Computed values

Crystal  Symmetry  Method  Result
orthorhombic Sc-Mn-Co compound Sc2Mn3Co  Cmcm  r2SCAN meta-GGA  average Sc Bader charge 1.43 e; average Mn Bader charge -0.53 e; average Co Bader charge -1.25 e
La2EuRhPt2Pb3  Amm2  r2SCAN meta-GGA  average La Bader charge 1.52 e; average Eu Bader charge 1.33 e; average Rh Bader charge -0.84 e; average Pt Bader charge -1.46 e; average Pb Bader charge -0.20 e
cubic hafnium zirconium carbide (HfZr3C4)  Pm-3m  r2SCAN meta-GGA  average Hf Bader charge 2.05 e; average Zr Bader charge 2.00 e; average C Bader charge -2.02 e
rhombohedral silver americium selenide (Ag3AmSe3)  R-3  r2SCAN meta-GGA  average Ag Bader charge 0.29 e; average Am Bader charge 1.57 e; average Se Bader charge -0.81 e
monoclinic Ti-Co-In compound Ti4Co2In5  P2/m  r2SCAN meta-GGA  average Ti Bader charge 1.21 e; average Co Bader charge -1.29 e; average In Bader charge -0.45 e
LiLa2Te4  P21/m  r²SCAN+rVV10  average Li Bader charge 0.86 e; average La Bader charge 1.73 e; average Te Bader charge -1.08 e
SrCo(PO4)2  P-1  r²SCAN+U  average Sr Bader charge 1.73 e; average Co Bader charge 1.77 e; average P Bader charge 3.86 e; average O Bader charge -1.40 e
Y4AgAu2  R-3m  r2SCAN meta-GGA  average Y Bader charge 1.60 e; average Ag Bader charge -1.34 e; average Au Bader charge -2.52 e
Ba2Si  Pnma  r2SCAN meta-GGA  average Ba Bader charge 1.09 e; average Si Bader charge -2.18 e
AgHfGeO5  C2/c  r2SCAN meta-GGA  average Ag Bader charge 1.04 e; average Hf Bader charge 2.77 e; average Ge Bader charge 2.49 e; average O Bader charge -1.26 e
CsSrUBr6  P-31c  r²SCAN+U  average Cs Bader charge 0.89 e; average Sr Bader charge 1.60 e; average U Bader charge 2.03 e; average Br Bader charge -0.75 e
trigonal barium palladium plutonium oxide (BaPdPuO6)  P-31c  r2SCAN meta-GGA  average Ba Bader charge 1.70 e; average Pd Bader charge 1.48 e; average Pu Bader charge 2.64 e; average O Bader charge -0.97 e
orthorhombic Ir-Pd-Al compound Ir2PdAl8  Immm  r2SCAN meta-GGA  average Ir Bader charge -5.25 e; average Pd Bader charge -2.52 e; average Al Bader charge 1.63 e
Zn4AsNI2  I-4  r2SCAN meta-GGA  average Zn Bader charge 0.81 e; average As Bader charge -0.72 e; average N Bader charge -1.48 e; average I Bader charge -0.53 e
tetragonal nickel tin antimonide (Ni9SnSb2)  P4/mmm  r2SCAN meta-GGA  average Ni Bader charge -0.13 e; average Sn Bader charge 0.56 e; average Sb Bader charge 0.32 e
monoclinic Ca-Mg-Zn compound Ca2Mg6Zn  C2/m  r2SCAN meta-GGA  average Ca Bader charge 1.28 e; average Mg Bader charge 0.04 e; average Zn Bader charge -2.82 e